Calculations on tetragonal Al3Ga4InP8 (space group No. 115) with HSE yield a computed largest gap near E_F of 2.136 eV and a computed energy gap between occupied and unoccupied states of 2.136 eV. With PET-OMat-S (machine-learned potential), we obtain for monoclinic Ge2Si3Sn (space group No. 8) a formation energy from the elements of 0.07 eV atom⁻¹. With HISS, we obtain for Cu substituting for Ga in chalcopyrite AgGaSe2 (space group I-42d) (1 in 8) (remark: doubtful) a computed largest gap near E_F of 1.689 eV, a net magnetic moment of the simulation cell (spin only) of 0.250 μ_B and a maximum site-projected spin moment of 0.060 μ_B. In experiments on undoped AgGaSe2 (chalcopyrite, I-42d), the band gap is 1.8 eV (298 K, direct). With r²SCAN, we obtain for a (010) film of CaMg5Sn6 (about 14 Å thick ({110} on the underlying tetragonal axes), with Li for the outermost Mg) (remark: doubtful) a near-Fermi-level density of states (DOS, window half-width ≈ 0.2 eV) of 0.325 states/eV per atom. With GGA-PBEsol, we obtain for orthorhombic Al8Mo5W (space group No. 38) an average volume per atom of 15.1 Å3/atom. Calculations on BaAgHgGa3 (space group P63/mmc) with GGA-PBEsol yield an average volume per atom of 21.9 Å3/atom. Calculations on Te-site I (I_Te) in NaCl-type NpTe (1 of 16 replaced) with PET-OMat-S (machine-learned potential) yield a ΔE_sub of 1.03 eV. Calculations on tetragonal AsLu2PPt10 (space group No. 139) with r²SCAN yield a near-Fermi-level density of states (DOS, window half-width ≈ 0.4 eV) of 0.239 states/eV per atom and an enthalpy of mixing ΔH_mix from the P4/mmm end members LuPt5As and LuPt5P of 3.552 meV per atom.